Computed values

| Crystal | Case | Method | Remark | N 1s core-level binding energy relative to E_F (calibrated against one experimental peak) [eV] |
|---|---|---|---|---|
| W(110)-(2×1) with 0.5 ML of O in threefold hollow sites | N atom (in C6H18N3Ti; bonded to 2 C and Ti; one of 2 alike) of the adsorbed product of the step Ti(NMe2)4 → Ti(NMe2)3* + NMe2*, coverage 0.88 per nm² | PBEsol ΔSCF on r2SCAN+rVV10 geometries | its lab check passed, but had no case like this; the product may have lower forms | 398.02 |